Simulation summary

Calculations on a (111)-oriented film of TiCo3 (about 8 Å thick, with rhodium in place of the outermost cobalt) with r2SCAN meta-GGA yield a density of states within about 0.2 eV of the Fermi level of 0.782 states/eV per atom, a spin polarisation near the Fermi level of -41.25 % and a largest spin moment on one atom of 1.442 μB.

With DFT (PBE), we obtain for a (110) film of CsI (about 10 Å thick, with Tl for the outermost Cs) a calculated band gap of 1.77 eV.